r²SCAN+D3(BJ)-ATM gives the gold indium tin antimonide AuIn2Sn2Sb (P2/m) (1 + 1 superlattice) a formation energy of -0.02 eV per atom. BEEF-vdW predicts that Sc4CoZnAlGa (R-3m) (2 + 2 superlattice) (remark: doubtful: it includes the strain energy of another functional's geometry) has a formation energy of -0.44 eV per atom. MS-PBEl gives YAsTe (Pnma) a formation energy of -1.23 eV per atom. DFT (PBEsol) gives MnFe3 intermetallic (P4/mmm) a formation energy of 0.04 eV per atom. rMS-RPBEl gives InGa3P2As2 (P-4m2) (remark: doubtful: it includes the strain energy of another functional's geometry) a formation energy of -0.31 eV per atom. OFR2 gives W4BC (Pca21) (2 + 2 superlattice) (remark: doubtful: it includes the strain energy of another functional's geometry) a formation energy of -0.07 eV per atom. HSE06 hybrid DFT gives Pb2CdHgS3Se (R3m) (1 + 1 superlattice) a formation energy of -0.42 eV per atom. r2SCAN meta-GGA predicts that Ti4IrCu intermetallic (P4/mmm) has a formation energy of -0.44 eV per atom. MACE-MPA-0 (machine-learned potential) predicts that SrAuAs (P63/mmc) has a formation energy of -0.93 eV per atom. MS-PBEl gives RuB (P-6m2) a formation energy of -0.31 eV per atom. r2SCAN meta-GGA predicts that Ir3SiGe (P2/c) (2 + 2 superlattice) has a formation energy of -0.43 eV per atom. DFT-LDA predicts that AgAl intermetallic (P21/m) (remark: doubtful: it includes the strain energy of another functional's geometry) has a formation energy of -0.10 eV per atom. MS-B86bl predicts that the gadolinium iridium rhodium carbide Gd2Ir3Rh3C2 (R-3m) (1 + 1 superlattice) (remark: doubtful: it includes the strain energy of another functional's geometry) has a formation energy of -0.27 eV per atom. HSE06 hybrid DFT predicts that SrCeN2 (R-3m) has a formation energy of -1.37 eV per atom. MACE-MPA-0 (machine-learned potential) gives TiCo2Cu (P4/mmm) a formation energy of -0.21 eV per atom. DFT (PBEsol) gives CsRb3Pt2Bi4 (Amm2) a formation energy of -0.33 eV per atom.